Simulation summary

Mg$_3$Si$_2$ [#127], neutral Mg self-interstitial, silicon-rich, 40 atoms/cell by DFT-HSE06 (remark: doubtful: it includes the strain energy of another functional's geometry) -> defect formation energy 1.83 eV
K$_6$Fe$_2$O$_5$ [#8] by DFT-r2SCAN -> theoretical widest gap near the Fermi level 1.982 eV, theoretical gap between filled and empty levels 1.982 eV
Hf4InGeN2 [P-6m2], neutral N vacancy, 32-atom cell, from the pure elements by vdW-DF3-opt2 (remark: doubtful: it includes the strain energy of another functional's geometry) -> defect formation energy 4.35 eV
monoclinic CsRbSb2S4 [C2, No. 5] by DFT-HSE06 -> volume 35.9 Å³/atom
Mg$_2$FeRh$_4$Ge [#123], neutral Rh-on-Mg antisite defect (site 1 of 2), 32-atom supercell by DFT-r2SCAN -> density of states within about 0.4 eV of the Fermi level 0.330 states/eV per atom, spin polarisation near the Fermi level -6.37 %, net spin moment of the cell 18.07 μB, largest spin moment on one atom 3.560 μB
TiNbMo$_2$Al$_{12}$ [#139], neutral Mo vacancy, 32-atom supercell by WC -> density of states within about 0.4 eV of the Fermi level 0.306 states/eV per atom
(100)-oriented Zr$_5$MnSb$_2$ surface [#140], 11.0 Å thin film by DFT-HSE06 -> density of states within about 0.2 eV of the Fermi level 0.552 states/eV per atom, spin polarisation near the Fermi level 20.30 %, largest spin moment on one atom 2.879 μB
AgSn$_2$InTe$_4$ [#10], neutral Sn-on-Te antisite defect (next to 1 Ag, 2 In and 3 Sn), 32-atom supercell by HISS -> density of states within about 0.4 eV of the Fermi level 0.289 states/eV per atom